Calculated properties

| compound | space group | system | method | remark | result |
|---|---|---|---|---|---|
| AlOCl | Pmmn | two-dimensional structure, 1 layer | HSE06@PBE | - | CBM depth below vacuum 1.36 eV |
| zinc-blende Si0.5Ge0.5 | - | (110) facet, 9.8 Å film, hydrogen-capped | optB88-vdW | doubtful: it includes the strain energy of another functional's geometry | surface formation energy with respect to the bulk and H2 molecules 0.267 J m⁻² |
| 3R-MoS2 | - | two-dimensional structure, 3 layers | LDA | - | computed band gap 0.96 eV |
| GeSi5N8 | Pm | - | PET-OMat-S (machine-learned potential) | - | mean atomic volume 10.9 Å³/atom |
| PtZn2 | Fm-3m | neutral B at an interstitial site, 24-atom cell | GGA-PBE | - | mean density of states in a window of roughly ±0.4 eV centred on EF 0.329 states/eV per atom |
| ordered Mg0.5Zn0.5Ga2O4 | F-43m | neutral Ga monovacancy, 28-atom cell | GGA-PBE | - | average displacement of first-nearest-neighbor atoms away from the defect site 0.201 angstrom; maximum host-atom displacement Δr_max 0.231 angstrom |
| TiSiO4 | C2 | Ga substituting for Si, 1 in 6 | PBEsol+U | doubtful | M_tot per cell 0.975 μ_B |
| IrCuAl4 | I422 | Cd substitutional on Al, 1 in 16 | PET-OMat-S (machine-learned potential) | - | energy of substitution 0.75 eV |
| MnZn4Se5 | R3m | (11-20) surface, 6.1 Å film | r²SCAN | - | ⟨dNN⟩ 2.412 angstrom; z_max − z_min of the slab's atomic positions 4.453 angstrom; shortest interatomic distance 2.378 angstrom |
| ordered W0.5Mo0.5SSe | P3m1 | N substitutional on S (next to 3 W), 1 in 8 | PBE+D3(BJ) | - | energy of substitution 1.67 eV |
| Sc3In2N5 | C2/m | - | GGA-PBEsol | - | shortest interatomic distance 2.197 angstrom |
| CrBr2 | C2/m | two-dimensional structure, 2 layers | r2SCAN+rVV10 | not the ground state | ionization energy 5.26 eV |
| ordered AlP0.5As0.5 | P3m1 | neutral As monovacancy, under +1.2% of biaxial strain in the (0001) plane, 36-atom cell | GGA-PBE | doubtful: the moment doesn't fit the electron count, so bands are partly filled on this k-mesh | M_tot per cell 0.776 μ_B; largest local spin magnetic moment μ_spin 0.031 μ_B |
| BiSbSeTe2 | - | neutral Bi vacancy in a sheet, 35-atom cell, from the pure elements | SCAN | doubtful: it includes the strain energy of another functional's geometry | defect formation energy 2.74 eV |
| Cu3Ga | P63/mmc | neutral Cu-on-Ga antisite, 24-atom cell | GGA-PBE | - | average displacement of first-nearest-neighbor atoms away from the defect site -0.016 angstrom; maximum host-atom displacement Δr_max 0.024 angstrom |
| ordered PtGe0.5Si0.5 | P21/m | (010) facet, 5.5 Å film | PET-OMAD-S (machine-learned potential) | - | surface energy 1.49 J m⁻² |
| Ga2Al2GeO8 | C2/m | neutral O vacancy (next to 1 Al and 2 Ga), 39-atom cell, from the pure elements | r²SCAN | - | defect formation energy 4.28 eV |
| ordered Si1.5Ge1.5N4 | Pm | neutral Si monovacancy (site 1 of 3), 28-atom cell, from the pure elements | MACE-MPA-0 (machine-learned potential) | - | defect formation energy 11.30 eV |
| ReSTe | P63mc | two-dimensional structure, 1 layer | LDA (VWN) | - | computed band gap 0.00 eV |
| ordered Hf0.25Zr0.75N | Pm-3m | neutral H at an interstitial site, 32-atom cell | GGA-PBEsol | - | mean density of states in a window of roughly ±0.4 eV centred on EF 0.296 states/eV per atom |
| WSnS2Se2 | P3m1 | V substituting for W, 1 in 4 | PBE+D3(BJ) | - | energy of substitution -0.55 eV |
| NiFe | R-3m | (10-10) facet, 5.0 Å film | GGA-PBE | - | net spin moment 1.80 Bohr magnetons per atom |
| SnSi4GeC6 | Cm | - | r²SCAN | - | Si–neighbour distance averaged over the 4 closest atoms 1.919 angstrom; Ge–neighbour distance averaged over the 4 closest atoms 1.966 angstrom |
| FeCoNi | Imm2 | neutral B at an interstitial site, 27-atom cell | r²SCAN | - | mean density of states in a window of roughly ±0.4 eV centred on EF 0.767 states/eV per atom; spin polarization ratio near the Fermi energy -62.55 %; M_tot per cell 43.2 μ_B; largest local spin magnetic moment μ_spin 2.784 μ_B |